At the LDA level, α-Gd shows a D(E) averaged from about 0.2 eV below to about 0.2 eV above EF of 2.561 states/eV per atom, an average electron speed at the Fermi level of 1.902 10⁵ m/s, a spin polarization around the Fermi energy of -29.81 % and a largest on-site spin moment of 7.070 μB. When Gd (P63/mmc) is measured, the ordered moment is 6.44 μB (single crystal, for Gd, local 4f moment by spin density integration, below saturation at unstated measurement temperature, excludes conduction electron polarization, polarized neutron diffraction).